Calculated properties

compound, case, functional, remark, segregation energy relative to a substitutional site in bulk Mo (negative = favorable segregation) [eV]
Si-doped Σ13 (431)[-111] symmetric tilt grain boundary in bcc Mo, "substituting on the most open Mo site, one solute atom per 1.01 nm²", DFT (r2SCAN), this method missed its lab check, 0.11